At the r2SCAN level, YScTi2Ge2 (P4mm) shows an EFG Vzz (Ti) of -0.32 ×10²¹ V/m², a ηQ(Ti) of 0.22, a Ti quadrupolar coupling constant CQ (absolute value) of 1.91 MHz and a frequency of the uppermost Ti NQR line of 0.408 MHz.
According to r2SCAN+rVV10, Ba2CeMg2Bi4 (C2/m) has a Mg quadrupolar coupling constant CQ (absolute value) of 2.55 MHz and a frequency of the uppermost Mg NQR line of 0.719 MHz.
At the r2SCAN + spin-orbit coupling level, ZrFe4Cu (F-43m) shows a net spin magnetization of 1.29 T.
At the r2SCAN level, Ti3Au2Al3 (Pmmm) shows a formation energy of -0.52 eV per atom.
At the r2SCAN level, LaAgZnGa2 (I-4m2) shows a worst-axis resistivity scaling figure of merit ρ0 × λ of 15.8 ×10⁻¹⁶ Ω m².
At the r2SCAN level, Ba4EuPt3O12 (C2/m) shows a DOS at the Fermi level of 0.28 per eV per atom.
At the r2SCAN+U level, Ti3V2W(PO4)6 (R3) shows an EFG Vzz (W) of 3.60 ×10²¹ V/m² and a ηQ(W) of 0.00.
At the r2SCAN level, Sr4Ag3Ge (Pmm2) shows a first-neighbor distance r(Ag–Ge) of 2.74 Å, a distance between nearest silver atoms of 2.82 Å, a first-neighbor distance r(Sr–Ag) of 3.22 Å and a first-neighbor distance r(Sr–Ge) of 3.24 Å.
At the r2SCAN+rVV10 level, RbInThBr6 (P-31c) shows a thorium 5f occupation number per atom of 0.6, a mean energy of the filled thorium 5f states measured from the valence band edge of -1.74 eV, a bromine 4p occupation number per atom of 5.4 and a mean energy of the filled bromine 4p states measured from the valence band edge of -2.05 eV.
At the r2SCAN level, MnCrN2 (I-42d) shows an Im ε_inter at ħω = 3 eV of 13 and an Im ε_inter at ħω = 5 eV of 6.7.
According to r2SCAN, Y4Ir3Ge (Pmm2) has a first-neighbor distance r(Ir–Ge) of 2.57 Å, a distance between nearest iridium atoms of 2.68 Å and a first-neighbor distance r(Y–Ir) of 2.88 Å.
At the r2SCAN level, CsIOF4 (Pnma) shows a cesium 5p occupation number per atom of 6.0, a mean energy of the filled cesium 5p states measured from the valence band edge of -4.58 eV, an iodine 5p occupation number per atom of 2.0, a mean energy of the filled iodine 5p states measured from the valence band edge of -4.75 eV, an oxygen 2p occupation number per atom of 4.9 and a mean energy of the filled oxygen 2p states measured from the valence band edge of -0.91 eV.